We ran band alignment (HSE06, as a correction to r2SCAN) on the (11-2) ZrMgY2O6 surface [P21/c] (against: GaAs) (remark: about 0.5 eV less on a face of like energy) and found that its HSE06 VBO for holes coming from GaAs is 2.49 eV.
We ran band alignment (HSE06, as a correction to r2SCAN) on the (001) ordered CaHf0.5Zr0.5O3 surface [P21/c] (against: GaAs) (remark: from the mean of two faces 1.4 eV apart; about 1.2 eV more on a face of like energy) and found that its HSE06 VBO for holes coming from GaAs is 1.05 eV and its minimum carrier injection barrier from GaAs at the lowest-energy surface in HSE06 is 1.05 eV.
When the (113) Mo4Cd3CaSr4Ba4O24 surface [P-1] (against: GaAs) is calculated with band alignment (HSE06, as a correction to r2SCAN) (remark: about 1.7 eV less on a face of like energy), the HSE06 VBO for holes coming from GaAs is 1.53 eV.